Computed values

PtAl, (110) surface slab, ca. 9 Å thick | DFT (r2SCAN) | average DOS within approximately ±0.2 eV of the Fermi level 0.362 states/eV per atom
Sc6RhAs2(10-10) surface (P-62m, hexagonal), thickness t = 19.0 Å | DFT-PBEsol | average DOS within approximately ±0.2 eV of the Fermi level 1.244 states/eV per atom